Task: estimate the LDA result for NiAu (space group No. 12) (-3% biaxial strain parallel to (100)).
Answer: magnetic moment 0.15 μ_B/atom

Task: estimate the LDA result for PbGeMo2Te6 (space group No. 146) (+3% biaxial strain parallel to (0001)).
Answer: magnetic moment 0.38 μ_B/atom